1. cubic Laves phase Ir₂Y: vdW-DF-cx lattice constant a 7.505 Å; vs experiment: a = 7.524 Å (C15 Cu2Mg type)